According to DFT (LDA), the (001) surface of AgCuAu2Sn2 [Immm] (6.8 Å film) (remark: doubtful: it includes the strain energy of another functional's geometry) has a surface energy per unit area of 0.85 J/m^2.